Calculated properties

Crystal & Symmetry & Theory & Result \\
\hline
YNbNi$_{10}$ & Pmmm, No. 47 & r²SCAN & magnetic moment at the Y site -0.05 Bohr magnetons; magnetic moment at the Nb site -0.12 Bohr magnetons \\
Tl2PuTeSe4 & P2/m & r²SCAN+rVV10 & magnetic moment at the Pu site 4.35 Bohr magnetons \\